Relaxed structures from a DFT study of the reaction In-O + H2S → In-SH + H-O of one molecule with one In-O bond in amorphous In2O3

They can include metastable forms, forms that only their symmetry keeps from distorting, and reference structures, such as a clean host or a free molecule. Many lattices were held, and may come from another functional. Learned potentials proposed many of the starting structures, and made any amorphous part.

A cell of the film with the gas or its products, at a minimum along the reaction's path (2 H, 42 In, 63 O and 1 S atoms), relaxed in r2SCAN+rVV10:
108
Lattice="11.1558 -0.2414 0.0175 -0.2444 11.0347 -0.1918 0.016 -0.192 11.0832" pbc="T T T"
O 2.044 7.344 0.03
O 10.666 3.968 0.292
O 7.659 5.598 0.262
In 4.383 0.882 0.412
O 0.486 1.007 0.481
O 2.553 10.34 0.503
In 6.416 9.619 0.607
O 9.315 1.617 0.668
O 4.93 7.996 0.733
In 9.691 10.539 0.736
O 2.745 2.159 0.928
H 8.387 1.572 0.97
O 2.137 4.695 1.049
In 8.708 7.281 1.074
In 6.578 3.989 1.168
In 0.697 6.308 1.311
O 5.35 2.293 1.71
O 8.147 9.319 1.859
O 4.947 10.508 1.892
In 9.896 3.179 2.046
In 1.71 0.756 2.222
In 3.598 3.596 2.243
O 10.476 7.381 2.271
In 3.532 8.832 2.259
O 5.211 4.974 2.418
H 8.034 -0.164 2.72
O 10.701 10.476 2.665
O 8.057 3.918 2.78
O 1.947 7.455 2.901
S 7.943 1.162 2.991
O 10.935 4.758 2.962
O 7.884 6.856 3.033
O 0.245 2.391 3.255
O 2.22 10.227 3.279
In 0.452 8.945 3.475
In 5.383 0.94 3.552
O 3.319 1.671 3.659
In 5.975 6.366 3.738
O 4.477 7.821 3.869
O 2.859 4.472 4.004
In 7.979 8.853 3.998
In 9.859 6.147 4.054
In 10.101 0.852 4.341
In 0.886 3.986 4.545
O 6.182 10.455 4.58
In 7.343 3.62 4.73
In 2.636 6.642 4.736
O 9.837 8.078 4.777
O 5.791 2.3 5.086
O 8.813 10.379 5.172
In 2.498 0.391 5.309
O 0.614 6.024 5.292
O 5.775 5.077 5.403
O 6.883 7.673 5.401
In 4.151 3.571 5.54
O 8.742 5.084 5.53
O 1.122 9.201 5.456
O 0.413 0.71 5.739
O 8.723 2.218 5.709
In 5.177 8.992 5.66
In 7.567 0.456 6.402
O 2.853 2.167 6.403
O 2.929 5.238 6.445
O 3.699 7.714 6.396
In 10.287 9.384 6.407
O 3.726 10.513 6.352
O 0.3 3.49 6.533
In 7.919 6.429 6.916
In 9.446 3.689 7.092
In 2.186 8.996 7.196
In 1.072 5.415 7.436
In 4.641 6.075 7.375
O 6.302 9.801 7.375
In 0.046 1.403 7.672
O 4.726 3.93 7.703
O 9.192 7.988 7.745
O 0.45 10.284 7.876
O 9.215 -0.071 7.957
O 6.787 1.405 8.131
O 7.787 4.484 8.217
O 6.404 6.93 8.165
O 1.291 7.384 8.171
O 10.272 5.362 8.259
In 5.018 -0.02 8.422
In 3.067 2.745 8.353
In 7.775 9.189 8.743
O 9.95 2.508 8.821
O 2.932 9.9 8.897
In 6.147 3.259 9.007
O 1.508 1.582 9.18
O 1.947 4.294 9.23
In 10.708 7.384 9.234
O 4.133 6.804 9.311
O 4.472 1.704 9.544
In 8.48 1.225 9.567
In 1.135 10.604 9.892
In 9.208 4.49 10.014
O 5.174 10.192 10.182
In 6.095 6.437 10.259
In 3.495 8.541 10.353
O 7.945 10.491 10.435
O 7.535 2.864 10.537
In 3.153 5.427 10.544
O 7.514 7.953 10.498
O 10.67 9.088 10.453
O 5.139 4.529 10.572
In 1.139 2.848 10.86
O 10.195 6.261 10.875

A cell of the film with the gas or its products, at a minimum along the reaction's path (2 H, 42 In, 63 O and 1 S atoms), relaxed in r2SCAN+rVV10:
108
Lattice="11.0114 0.0667 -0.1634 0.0667 11.1429 -0.1316 -0.1634 -0.1316 11.095" pbc="T T T"
O 8.573 7.983 -0.19
H 9.13 8.796 -0.169
O 7.999 2.745 -0.139
O 6.37 5.684 0.099
S 9.966 10.824 0.127
In 3.977 9.69 0.182
O 1.784 10.023 0.236
O 0.269 7.656 0.322
In 6.144 3.639 0.368
O 4.038 4.008 0.547
O 3.25 0.909 0.619
In 7.48 0.763 0.677
In 9.827 3.227 0.838
O 3.083 7.853 0.958
In 4.46 6.129 1.148
In 9.869 6.433 1.248
In 7.013 8.591 1.206
H 10.707 10.673 1.242
O 0.753 2.087 1.437
In 2.127 3.873 1.51
O 6.124 2.003 1.748
In 1.351 8.751 1.925
O 0.151 4.598 2.01
O 7.634 10.379 1.998
O 4.761 10.042 2.11
O 5.698 7.396 2.314
In 4.369 0.975 2.43
O 8.99 1.856 2.358
O 8.659 4.909 2.394
O 8.467 7.6 2.528
O 3.031 5.52 2.608
O 6.027 4.385 2.922
O 2.984 2.628 2.991
O 0.179 7.29 3.074
O 0.241 10.421 3.156
In 9.149 10.99 3.238
In 1.263 1.332 3.311
In 7.069 6.12 3.383
In 7.285 2.681 3.481
In 10.233 4.42 3.728
O 2.541 8.466 3.739
In 4.654 8.727 3.694
O 2.758 0.096 4.044
In 4.421 3.747 4.078
In 1.97 6.44 4.162
O 5.264 1.784 4.314
In 9.649 7.896 4.285
O 0.294 2.652 4.598
O 8.035 1.116 4.702
O 5.392 7.043 4.888
O 8.711 3.693 4.992
O 8.731 9.673 4.961
In 1.431 9.848 4.959
O 3.055 4.772 5.201
O 8.147 6.665 5.218
O 5.454 9.924 5.234
O 0.384 5.475 5.26
In 4.069 0.569 5.691
In 9.711 1.956 5.833
O 5.927 4.361 5.808
O 0.072 8.409 5.936
O 0.065 0.143 6.032
In 7.107 11.083 5.977
In 1.512 3.718 6.173
O 2.558 7.207 6.248
In 6.649 7.926 6.314
In 4.32 5.924 6.415
O 2.853 2.123 6.483
In 8.06 4.944 6.566
O 2.689 10.388 6.578
In 9.863 9.965 6.916
O 5.538 0.967 7.226
In 0.646 6.695 7.163
O 8.786 0.666 7.252
O 0.048 2.689 7.405
O 7.339 9.484 7.405
In 5.731 3.038 7.502
In 1.445 0.955 7.567
O 9.948 5.581 7.64
O 4.953 7.661 7.673
In 3.166 8.723 7.709
O 7.805 3.285 7.824
O 1.657 4.879 7.993
O 7.255 6.427 7.97
O 4.665 4.782 8.114
O 9.894 8.414 8.343
O 1.583 7.827 8.829
O 0.507 10.902 8.793
In 8.565 1.779 9.052
In -0.067 4.073 9.119
In 6.239 9.891 9.142
O 3.957 10.081 9.107
In 8.942 6.718 9.159
O 2.307 1.963 9.325
In 5.6 6.436 9.362
In 3.228 4.036 9.5
O 5.181 2.717 9.569
O 7.74 0.039 9.746
In 4.13 1.004 9.906
In 0.236 9.143 9.884
O 10.377 2.394 9.977
O 3.69 6.103 10.12
O 9.588 5.21 10.471
O 5.693 8.32 10.503
O 1.413 4.534 10.65
In 1.779 6.611 10.569
In 1.055 0.871 10.799
O 5.559 10.969 10.872

A cell of the film after the reaction (2 H, 42 In, 63 O and 1 S atoms), relaxed in r2SCAN+rVV10:
108
Lattice="11.0114 0.0667 -0.1634 0.0667 11.1429 -0.1316 -0.1634 -0.1316 11.095" pbc="T T T"
O 8.572 7.974 -0.176
H 9.126 8.788 -0.163
O 7.996 2.749 -0.145
O 6.366 5.683 0.099
S 9.967 10.824 0.121
In 3.978 9.692 0.181
O 1.78 10.024 0.217
O 0.266 7.655 0.327
In 6.139 3.639 0.364
O 4.035 4.006 0.546
O 3.249 0.897 0.632
In 7.483 0.768 0.674
In 9.827 3.236 0.829
O 3.082 7.863 0.954
In 4.457 6.127 1.152
In 7.004 8.6 1.213
H 10.704 10.666 1.238
In 9.861 6.439 1.257
O 0.756 2.091 1.435
In 2.127 3.873 1.513
O 6.128 2.005 1.749
In 1.351 8.754 1.922
O 0.145 4.603 2.009
O 7.645 10.386 1.994
O 4.781 10.035 2.107
O 5.693 7.393 2.316
In 4.378 0.97 2.435
O 8.999 1.864 2.351
O 8.652 4.914 2.404
O 8.458 7.607 2.539
O 3.001 5.54 2.586
O 6.019 4.387 2.927
O 2.994 2.632 2.994
O 0.172 7.298 3.079
O 0.251 10.424 3.146
In 9.159 10.995 3.236
In 1.273 1.336 3.309
In 7.063 6.123 3.392
In 7.298 2.691 3.472
In 10.235 4.424 3.728
O 2.542 8.467 3.737
In 4.654 8.724 3.696
O 2.768 0.096 4.041
In 4.434 3.727 4.101
In 1.964 6.443 4.16
O 5.274 1.769 4.318
In 9.645 7.902 4.293
O 0.303 2.66 4.593
O 8.041 1.123 4.694
O 5.395 7.04 4.892
O 8.714 3.697 4.993
O 8.742 9.686 4.962
In 1.433 9.849 4.954
O 3.056 4.775 5.189
O 8.147 6.667 5.228
O 5.459 9.92 5.234
O 0.382 5.479 5.264
In 4.075 0.561 5.697
In 9.716 1.958 5.825
O 5.92 4.352 5.808
O 0.074 8.416 5.941
O 0.073 0.155 6.013
In 7.118 11.08 5.968
In 1.518 3.717 6.169
O 2.554 7.206 6.249
In 6.65 7.925 6.322
In 4.314 5.924 6.415
O 2.866 2.125 6.491
In 8.06 4.944 6.57
O 2.689 10.386 6.576
In 9.884 9.978 6.932
O 8.789 0.672 7.244
O 5.549 0.959 7.228
In 0.64 6.695 7.165
O 0.053 2.687 7.401
O 7.341 9.486 7.405
In 5.725 3.032 7.503
In 1.445 0.952 7.564
O 9.948 5.573 7.647
O 4.949 7.662 7.674
In 3.161 8.722 7.712
O 7.797 3.289 7.828
O 1.663 4.873 7.99
O 7.252 6.425 7.975
O 4.665 4.785 8.114
O 9.889 8.397 8.34
O 1.582 7.818 8.831
O 0.474 10.876 8.754
In 8.565 1.78 9.045
In -0.062 4.067 9.116
In 6.239 9.9 9.136
O 3.954 10.082 9.107
In 8.937 6.709 9.168
O 2.29 1.944 9.332
In 5.597 6.441 9.365
In 3.227 4.038 9.499
O 5.164 2.716 9.566
O 7.743 0.042 9.743
In 4.119 1.002 9.915
In 0.229 9.132 9.879
O 10.377 2.387 9.973
O 3.687 6.104 10.124
O 9.588 5.201 10.482
O 5.697 8.326 10.502
O 1.412 4.53 10.647
In 1.777 6.608 10.577
In 1.044 0.862 10.801
O 5.561 10.975 10.869

A cell of the film with the gas or its products, at a minimum along the reaction's path (2 H, 42 In, 63 O and 1 S atoms), relaxed in r2SCAN+rVV10:
108
Lattice="11.0326 0.1189 -0.1211 0.1202 11.4034 -0.1366 -0.1226 -0.1391 10.7845" pbc="T T T"
In 10.432 6.993 0.009
O 10.779 11.493 0.065
O 6.193 2.504 0.268
O 9.87 3.375 0.283
In 5.025 6.492 0.42
O 3.663 3.002 0.498
In 2.222 4.48 0.638
O 1.395 7.604 0.647
In 0.761 9.666 0.645
O 4.146 0.072 0.889
In 8.133 2.627 0.945
O 6.178 4.89 1.039
O 6.858 7.484 1.095
O 9.798 8.968 1.072
O 7.184 10.409 1.113
In 0.141 1.801 1.295
O 4.239 8.319 1.264
O 9.386 6.262 1.602
In 5.038 3.393 2.005
O 3.474 5.671 2.081
O 0.94 3.809 2.183
O 9.405 1.291 2.263
In 2.426 7.622 2.445
O 1.961 9.779 2.425
In 8.785 10.725 2.444
In 6.043 8.86 2.485
In 7.33 5.666 2.607
O 8.457 3.787 2.746
S 6.318 1.38 2.808
In 3.422 0.153 2.853
O 1.354 1.096 2.876
In 10.343 4.979 2.892
In 9.713 7.933 3.078
O 3.681 2.41 3.427
O 0.545 6.868 3.495
O 7.901 8.952 3.493
H 6.695 2.44 3.557
O 5.915 7.022 3.675
O 5.142 10.251 3.73
O 5.796 4.362 3.833
O 10.324 9.859 3.881
In 1.684 3.015 3.999
O 8.765 6.263 4.15
In 1.034 10.824 4.141
In 9.155 2.206 4.199
In 4.199 5.732 4.191
H 4.208 2.367 4.277
O 8.113 0.277 4.446
O 3.218 7.611 4.391
O 10.632 3.747 4.57
O 2.949 11.243 4.734
O 2.237 4.975 4.812
In 6.165 0.311 5.192
In 7.261 7.448 5.245
O 10.633 0.877 5.266
In 3.882 9.411 5.351
In 1.333 7.001 5.511
O 5.215 2.097 5.737
In 9.348 10.668 5.736
O 2.238 2.33 5.874
O 8.191 3.063 5.895
In 6.232 3.978 5.934
O 1.812 9.061 6.07
In 9.619 4.841 6.269
O 4.578 5.229 6.307
O 10.517 6.768 6.433
O 5.511 8.247 6.437
O 8.235 8.907 6.365
O 7.506 5.764 6.538
O 5.003 10.829 6.538
In 2.497 4.283 6.827
In 3.765 1.238 7.036
In 0.579 1.665 6.976
O 7.537 0.236 7.056
O 2.337 6.325 7.333
O 0.419 3.792 7.385
O 10.553 10.267 7.412
In 4.452 6.887 7.633
In 6.601 9.842 7.608
In 9.682 8.185 7.779
O 1.993 0.4 7.945
In 7.946 2.201 7.936
In 1.581 9.727 8.034
O 10.028 1.671 8.22
O 3.252 3.012 8.245
O 6.343 3.626 8.189
O 8.956 4.222 8.313
In 7.407 5.515 8.657
O 3.27 8.33 8.767
O 8.398 9.607 8.936
O 4.608 0.991 9.129
In 9.625 11.296 9.091
In 10.7 3.564 9.242
O 5.788 6.637 9.215
O 0.306 8.201 9.193
In 1.866 6.752 9.344
O 8.746 7.008 9.4
In 4.809 3.241 9.56
O 5.83 9.702 9.578
O 7.878 1.078 9.842
In 2.699 1.031 10.04
O 3.409 5.424 10.018
O 2.07 10.376 10.065
O 0.563 5.223 10.16
O 1.16 2.324 10.415
In 3.928 9.462 10.424
In 6.008 0.282 10.609
In 7.647 8.629 10.574

A cell of the film after the reaction (2 H, 42 In, 63 O and 1 S atoms), relaxed in r2SCAN+rVV10:
108
Lattice="11.0326 0.1189 -0.1211 0.1202 11.4034 -0.1366 -0.1226 -0.1391 10.7845" pbc="T T T"
In 10.432 6.989 0.01
O 10.777 11.482 0.067
O 6.17 2.437 0.326
O 9.855 3.37 0.266
In 5.029 6.478 0.414
O 3.663 3.001 0.497
In 2.216 4.472 0.636
O 1.391 7.6 0.654
In 0.773 9.664 0.652
O 4.144 0.065 0.885
In 8.112 2.65 0.94
O 6.194 4.869 1.012
O 6.855 7.482 1.095
O 9.795 8.978 1.085
O 7.184 10.437 1.138
In 0.119 1.797 1.299
O 4.243 8.304 1.267
O 9.39 6.267 1.607
In 5.025 3.403 2.018
O 3.484 5.653 2.081
O 9.361 1.274 2.233
O 0.934 3.797 2.178
H 6.417 0.424 2.273
In 2.435 7.612 2.445
O 1.973 9.772 2.431
In 8.862 10.663 2.428
In 6.045 8.842 2.502
In 7.325 5.654 2.609
O 8.469 3.805 2.72
In 3.43 0.163 2.853
O 1.338 1.08 2.873
In 10.338 4.956 2.885
S 6.347 1.564 2.999
In 9.732 7.894 3.098
O 3.647 2.417 3.427
O 0.562 6.84 3.494
O 7.92 8.901 3.482
O 5.915 7.009 3.677
O 5.161 10.267 3.721
O 5.786 4.365 3.831
O 10.359 9.814 3.889
In 1.649 3.002 4.006
In 9.047 2.184 4.162
In 4.187 5.718 4.199
O 8.774 6.225 4.166
In 1.047 10.815 4.154
H 4.168 2.374 4.277
O 8.111 0.182 4.416
O 3.225 7.606 4.392
O 10.593 3.7 4.557
O 2.964 11.247 4.737
O 2.224 4.963 4.822
In 6.176 0.342 5.225
O 10.608 0.859 5.247
In 7.266 7.431 5.243
In 3.897 9.41 5.341
In 1.335 6.993 5.515
In 9.355 10.643 5.729
O 5.184 2.107 5.791
O 2.22 2.321 5.876
O 8.165 3.039 5.894
In 6.217 3.963 5.925
O 1.817 9.061 6.063
In 9.607 4.833 6.24
O 4.569 5.219 6.315
O 10.514 6.762 6.429
O 5.512 8.237 6.431
O 8.234 8.888 6.373
O 7.491 5.746 6.532
O 5.003 10.821 6.545
In 2.493 4.271 6.837
O 7.54 0.228 7.046
In 3.732 1.222 7.037
In 0.545 1.663 6.951
O 2.334 6.32 7.337
O 0.408 3.789 7.371
O 10.548 10.252 7.416
In 4.448 6.882 7.632
In 6.602 9.825 7.6
In 9.682 8.173 7.784
O 1.962 0.398 7.943
In 7.947 2.2 7.931
In 1.579 9.72 8.029
O 10.023 1.666 8.221
O 6.342 3.62 8.22
O 3.231 3.001 8.267
O 8.956 4.221 8.294
In 7.403 5.507 8.652
O 3.268 8.33 8.766
O 8.393 9.606 8.944
O 4.59 0.98 9.12
In 9.623 11.292 9.092
In 10.697 3.564 9.231
O 5.79 6.639 9.211
O 0.302 8.192 9.202
In 1.866 6.75 9.347
O 8.741 7.003 9.406
In 4.81 3.21 9.57
O 5.83 9.682 9.581
O 7.865 1.078 9.823
In 2.679 1.027 10.037
O 3.4 5.428 10.023
O 2.067 10.37 10.061
O 0.559 5.219 10.158
O 1.148 2.322 10.424
In 3.921 9.453 10.434
In 6.004 0.261 10.56
In 7.641 8.622 10.576

A cell of the film after the gas was taken out (42 In and 63 O atoms), relaxed in r2SCAN+rVV10:
105
Lattice="11.0326 0.1189 -0.1211 0.1202 11.4034 -0.1366 -0.1226 -0.1391 10.7845" pbc="T T T"
In 6.077 0.406 -0.031
In 10.444 6.969 -0.001
O 10.714 11.511 0.007
O 9.873 3.357 0.265
O 3.867 2.995 0.485
In 5.059 6.361 0.464
In 2.288 4.4 0.64
O 1.413 7.601 0.604
In 0.693 9.661 0.572
O 4.194 11.406 0.7
O 6.293 4.563 0.86
In 8.11 2.711 0.97
O 9.771 8.929 1.039
O 6.865 7.34 1.126
O 7.133 10.281 1.118
In 0.107 1.792 1.29
O 4.274 8.281 1.255
O 6.466 1.676 1.616
O 9.449 6.221 1.611
O 3.527 5.688 2.031
In 5.148 3.168 2.167
O 1.002 3.795 2.199
O 9.387 1.298 2.28
In 2.417 7.642 2.412
O 1.876 9.768 2.369
In 8.67 10.791 2.432
In 6.014 8.838 2.482
In 7.364 5.628 2.561
In 3.371 0.114 2.814
O 8.509 3.83 2.765
O 1.299 1.075 2.856
In 10.454 5.018 2.959
In 9.674 7.964 3.045
O 3.825 2.12 3.319
O 0.536 6.911 3.509
O 7.848 8.984 3.504
O 5.907 7.011 3.662
O 5.149 10.367 3.669
O 5.843 4.366 3.782
In 1.938 2.919 3.896
O 10.203 9.925 3.864
O 8.742 6.323 4.128
In 0.933 10.848 4.075
In 9.113 2.291 4.181
In 4.211 5.745 4.151
O 7.888 0.446 4.325
O 3.206 7.633 4.361
O 10.64 3.782 4.614
O 2.288 4.929 4.72
O 2.845 11.159 4.694
In 6.007 0.426 5.104
In 7.253 7.483 5.228
O 10.521 0.897 5.257
In 3.837 9.431 5.36
In 1.322 7.033 5.517
In 9.218 10.757 5.693
O 2.226 2.289 5.842
O 8.195 3.129 5.917
In 6.258 4.049 5.894
O 5.374 2.152 5.975
O 1.804 9.032 6.125
In 9.639 4.862 6.282
O 4.588 5.264 6.272
O 10.505 6.802 6.442
O 5.472 8.297 6.42
O 8.187 8.962 6.363
O 7.491 5.814 6.542
O 4.952 10.892 6.52
In 2.462 4.272 6.743
In 0.541 1.66 6.943
O 7.555 0.272 7.08
In 3.769 1.31 7.068
O 2.331 6.295 7.301
O 0.427 3.775 7.388
O 10.484 10.326 7.394
In 4.459 6.899 7.622
In 6.555 9.91 7.6
In 9.658 8.259 7.762
In 7.883 2.272 7.912
O 1.996 0.442 7.964
In 1.507 9.77 8.034
O 9.982 1.711 8.228
O 3.206 3.052 8.206
O 6.337 3.726 8.286
O 8.976 4.274 8.321
In 7.419 5.563 8.663
O 3.244 8.285 8.755
O 8.337 9.649 8.962
In 9.476 11.377 9.077
O 4.704 1.171 9.235
In 10.718 3.56 9.241
O 5.785 6.679 9.246
O 0.286 8.202 9.178
In 1.857 6.725 9.313
O 8.746 7.047 9.401
In 4.726 3.425 9.518
O 5.78 9.74 9.565
O 7.697 1.277 9.889
O 3.45 5.363 9.988
O 2.039 10.363 10.034
In 2.742 1.015 10.061
O 0.604 5.201 10.167
In 3.887 9.395 10.405
O 1.235 2.353 10.472
In 7.591 8.562 10.554

A cell of the film with the gas or its products, at a minimum along the reaction's path (2 H, 42 In, 63 O and 1 S atoms), relaxed in r2SCAN+rVV10:
108
Lattice="11.0326 0.1189 -0.1211 0.1202 11.4034 -0.1366 -0.1226 -0.1391 10.7845" pbc="T T T"
In 5.962 0.469 -0.035
H 9.06 1.541 0.017
In 10.43 6.964 0.024
S 8.429 0.343 0.192
O 9.797 3.151 0.183
In 0.662 9.657 0.4
O 3.948 2.857 0.482
In 5.05 6.31 0.45
In 2.338 4.314 0.571
O 1.389 7.551 0.628
O 4.198 11.352 0.712
In 7.862 3.234 0.762
O 6.307 4.613 0.991
O 6.836 7.285 1.138
O 9.8 8.949 1.08
O 6.904 10.116 1.207
In 0.151 1.788 1.266
O 4.182 8.158 1.292
O 9.401 6.192 1.607
O 6.489 1.832 1.759
O 0.986 3.849 2.148
O 3.734 5.273 2.069
O 1.736 9.882 2.233
In 4.95 3.286 2.265
In 2.285 7.818 2.436
In 8.66 10.645 2.4
H 6.859 1.372 2.536
In 5.956 8.748 2.505
O 9.968 0.931 2.635
O 1.596 1.287 2.731
O 8.556 3.753 2.703
In 7.351 5.647 2.658
In 3.336 0.009 2.801
In 10.442 5.024 2.945
In 9.687 7.939 3.08
O 0.535 6.898 3.526
O 7.837 8.896 3.508
O 4.288 1.775 3.563
O 5.908 6.972 3.705
O 5.042 10.252 3.652
O 5.878 4.344 3.842
In 0.711 11.106 3.8
O 10.179 9.872 3.925
In 1.777 3.01 3.962
In 9.114 2.261 4.149
In 4.192 5.762 4.137
O 7.699 0.522 4.163
O 8.783 6.254 4.154
O 3.19 7.625 4.26
O 10.706 3.727 4.548
O 2.614 11.022 4.611
In 5.692 0.663 4.792
O 2.274 4.929 4.755
In 7.24 7.518 5.24
O 10.436 0.925 5.315
In 3.821 9.435 5.327
In 1.356 6.962 5.541
In 9.158 10.756 5.62
O 2.279 2.268 5.826
O 8.232 3.193 5.862
In 6.249 4.112 5.915
O 4.556 5.339 6.214
O 5.584 2.13 6.259
In 9.631 4.847 6.267
O 2.034 8.81 6.266
O 8.18 9.006 6.309
O 10.519 6.764 6.427
O 5.466 8.313 6.422
O 4.993 10.939 6.361
O 7.55 5.894 6.537
In 2.516 4.241 6.789
In 0.539 1.653 6.936
In 3.783 1.26 7.116
O 10.587 10.179 7.205
O 7.79 0.259 7.338
O 0.425 3.76 7.348
O 2.308 6.22 7.352
In 6.563 9.96 7.523
In 4.474 6.895 7.633
In 9.654 8.18 7.725
O 1.927 0.409 7.936
In 7.774 2.357 7.867
In 1.579 9.698 8.012
O 6.197 4.019 8.087
O 9.93 1.75 8.213
O 3.234 3.011 8.234
O 8.926 4.258 8.333
In 7.405 5.629 8.634
O 3.308 8.15 8.836
In 9.653 11.226 8.763
O 8.381 9.483 8.87
O 4.509 0.937 9.178
In 10.701 3.56 9.208
O 0.281 8.206 9.198
O 5.826 6.812 9.295
In 1.86 6.681 9.351
O 8.767 6.988 9.435
In 4.861 3.196 9.469
O 5.828 9.778 9.506
O 6.785 2.252 9.858
O 3.453 5.32 10.014
O 2.202 10.2 9.96
In 2.586 0.885 10.057
O 0.564 5.179 10.169
O 1.268 2.431 10.44
In 4.008 9.307 10.418
In 7.458 8.515 10.471
O -0.057 0.003 10.654

A cell of the film after the reaction (2 H, 42 In, 63 O and 1 S atoms), relaxed in r2SCAN+rVV10:
108
Lattice="11.0326 0.1189 -0.1211 0.1202 11.4034 -0.1366 -0.1226 -0.1391 10.7845" pbc="T T T"
In 5.95 0.414 0.018
In 10.432 6.918 0.021
S 8.392 0.608 0.073
O 9.894 3.396 0.278
In 0.665 9.625 0.393
H 9.135 10.89 0.351
O 3.954 2.844 0.469
In 5.07 6.295 0.456
In 2.341 4.296 0.562
O 1.365 7.54 0.647
O 4.184 11.33 0.731
In 7.941 3.182 0.76
O 6.357 4.598 0.983
O 6.835 7.309 1.147
O 9.741 8.998 1.079
In 0.05 1.766 1.222
O 4.172 8.148 1.303
O 6.93 10.162 1.276
O 9.411 6.227 1.642
O 6.459 1.826 1.779
O 3.77 5.263 2.066
In 4.961 3.305 2.248
O 1.056 3.869 2.173
O 1.712 9.864 2.238
In 2.274 7.807 2.452
In 5.93 8.741 2.522
In 8.582 10.642 2.532
O 9.875 0.876 2.616
H 6.849 1.382 2.554
O 1.498 1.259 2.708
O 8.556 3.737 2.72
In 7.354 5.625 2.673
In 3.279 0.014 2.794
In 10.462 4.988 2.918
In 9.676 7.924 3.1
O 4.175 1.831 3.545
O 0.534 6.902 3.541
O 7.807 8.873 3.555
O 5.016 10.277 3.644
O 5.905 6.963 3.714
O 5.885 4.333 3.846
In 0.674 11.088 3.793
In 1.853 2.976 3.937
O 10.152 9.852 3.97
In 4.19 5.754 4.141
O 7.659 0.537 4.231
In 9.11 2.262 4.165
O 8.778 6.24 4.176
O 3.197 7.628 4.267
O 10.714 3.712 4.543
O 2.586 11.024 4.605
In 5.626 0.686 4.78
O 2.282 4.923 4.76
O 10.426 0.921 5.31
In 7.227 7.519 5.264
In 3.808 9.443 5.334
In 1.355 6.958 5.552
In 9.146 10.762 5.664
O 2.295 2.267 5.831
O 8.232 3.202 5.87
In 6.254 4.115 5.918
O 5.541 2.146 6.233
In 9.635 4.867 6.248
O 4.561 5.336 6.219
O 2.025 8.816 6.269
O 10.515 6.786 6.442
O 5.457 8.325 6.433
O 8.161 9.011 6.361
O 4.983 10.942 6.373
O 7.54 5.899 6.551
In 2.534 4.239 6.792
In 0.55 1.677 6.91
In 3.784 1.262 7.14
O 10.591 10.19 7.211
O 0.441 3.782 7.342
O 7.784 0.277 7.357
O 2.32 6.222 7.353
In 4.476 6.894 7.633
In 6.555 9.974 7.559
In 9.656 8.201 7.753
O 1.925 0.421 7.943
In 7.799 2.381 7.875
In 1.583 9.71 8.015
O 6.214 3.999 8.083
O 9.955 1.791 8.186
O 3.247 3.01 8.257
O 8.942 4.283 8.328
In 7.407 5.63 8.646
In 9.667 11.282 8.742
O 3.303 8.162 8.829
O 8.426 9.533 8.934
O 4.542 0.916 9.198
In 10.713 3.574 9.205
O 0.297 8.211 9.207
In 1.872 6.683 9.35
O 5.805 6.77 9.293
In 4.892 3.184 9.478
O 8.763 7.006 9.451
O 5.844 9.733 9.552
O 6.821 2.264 9.86
O 3.45 5.323 10.029
O 2.198 10.218 9.967
In 2.608 0.899 10.067
O 0.59 5.186 10.149
O 1.252 2.399 10.45
In 3.992 9.289 10.425
In 7.522 8.551 10.536
O -0.111 -0.045 10.666

A cell of the film with the gas or its products, at a minimum along the reaction's path (2 H, 42 In, 63 O and 1 S atoms), relaxed in r2SCAN+rVV10:
108
Lattice="11.0114 0.0667 -0.1634 0.0667 11.1429 -0.1316 -0.1634 -0.1316 11.095" pbc="T T T"
O 6.398 5.767 -0.026
In 4.302 9.871 0.041
In 6.143 3.743 0.302
O 0.21 7.879 0.393
O 4.002 4.051 0.47
In 7.709 0.946 0.633
In 9.815 3.477 0.614
O 2.922 8.483 0.748
O 3.247 0.515 0.836
O 0.441 10.702 0.954
O 1.072 2.332 1.221
In 4.51 6.135 1.202
In 9.986 6.56 1.234
In 7.114 8.69 1.239
In 2.115 4.098 1.466
O 8.226 10.435 1.634
O 6.419 2.195 1.77
O 10.906 4.709 1.839
In 1.271 8.939 1.915
O 5.456 10.115 1.896
O 9.292 1.95 2.001
O 2.649 5.94 2.282
O 5.595 7.57 2.277
In 4.895 0.975 2.442
O 8.383 7.424 2.366
In 2.045 0.987 2.554
O 5.524 4.795 2.649
In 9.831 0.05 2.741
O 8.269 4.566 2.66
O 3.45 2.592 2.839
H 10.747 2.562 2.999
O 10.722 9.382 3.139
O 10.929 6.834 3.209
In 6.885 6.156 3.398
In 7.732 2.681 3.459
In 4.586 9 3.561
O 3.565 11.064 3.613
H 0.885 4.016 3.67
O 2.441 8.572 3.692
O 0.656 0.416 3.929
In 9.938 5.037 3.917
S 0.73 2.74 4.086
In 4.687 3.654 4.143
In 1.926 6.497 4.186
In 9.472 8.097 4.174
O 8.551 0.918 4.385
O 5.806 1.755 4.422
O 5.54 7.223 4.869
O 8.426 6.367 4.95
In 1.144 9.835 4.989
O 3.193 4.799 5.052
O 8.918 3.597 5.159
O 8.219 9.362 5.264
O 5.472 10.015 5.264
O 0.528 5.353 5.501
In 4.039 0.55 5.674
O 6.017 4.463 5.72
In 7.037 0.186 5.784
In 9.851 1.847 5.844
O 10.877 8.454 5.808
O 2.558 7.271 6.145
In 1.758 3.821 6.345
In 4.381 6.095 6.283
In 6.58 8.303 6.335
O -0.095 -0.016 6.425
O 2.793 2.038 6.396
O 2.61 10.407 6.45
In 8.159 5.062 6.593
In 9.535 9.879 6.952
O 8.549 0.843 7.167
O 5.443 1.169 7.217
In 0.637 6.798 7.155
O 0.177 2.693 7.369
In 5.801 3.263 7.497
O 7.283 9.808 7.544
O 4.892 7.785 7.62
In 1.418 0.869 7.681
O 9.973 5.707 7.75
In 3.091 8.812 7.726
O 7.818 3.518 7.934
O 7.272 6.647 7.859
O 4.639 4.966 8.035
O 1.778 4.931 8.078
O 9.867 8.575 8.485
O 1.534 7.879 8.713
In 8.661 1.889 8.964
In 0.006 4.212 9.09
O 3.631 10.254 9.139
O 0.547 10.921 9.136
In 4.464 0.969 9.207
In 8.877 6.863 9.222
O 2.51 1.973 9.264
In 5.557 6.588 9.302
O 5.186 2.876 9.505
In 3.252 4.183 9.534
In 7.087 9.738 9.52
O 10.433 2.54 9.891
O 8.64 0.013 10.036
In 10.299 9.68 10.217
O 3.7 6.289 10.253
O 9.472 5.35 10.542
In 1.774 6.948 10.522
O 5.718 8.436 10.489
O 5.842 0.105 10.585
In 1.268 0.976 10.722
O 1.351 4.834 10.651
O 8.382 8.381 10.656
O 7.825 2.704 10.768
